DFT results

[HSE] zinc-blende gallium arsenide (F-43m), H–vacancy complex (H_i–V_Ga), charge 0, spin 1, about Cs symmetry, nucleus: As with 3 Ga at 2.44 to 2.47 Å, 3.68 Å from the atom with the most spin (remark: the ground state is unsure; the isotropic part lacks core polarization; in a test radical the isotropic part was over 25% off the all-electron value): isotropic ⁷⁵As hyperfine coupling a = 220 MHz, axial ⁷⁵As hyperfine coupling b (A∥ = a + 2b) = 39.9 MHz